First-principles data

crystal & system & theory & remark & core-level Ru 3d5/2 binding energy (from the Fermi level, calibrated to one measured line) [eV] & core-level Ru 3d5/2 binding-energy shift (relative to the substrate's own line) [eV] & initial-state part of the Ru 3d5/2 shift (relative to the substrate's own line) [eV] & final-state (screening) part of the Ru 3d5/2 shift (relative to the substrate's own line) [eV] \\
\hline
bare Ru(0001) surface & surface Ru atom (bonded to 9 Ru, and to N of the adsorbate; 0.1 Å above the adsorbate-free surface's top heavy atom; one of 3 alike) beside reacted W(NtBu)2(NMe2)2 (split into C10H24N3W (on Ru) and C2H6N (on Ru)), adsorbed at an areal density of 0.63/nm² & r²SCAN ΔSCF on r²SCAN+rVV10 geometries & its lab check passed, but had no case like this; other products may be lower & 279.86 & -0.13 & -0.08 & -0.05 \\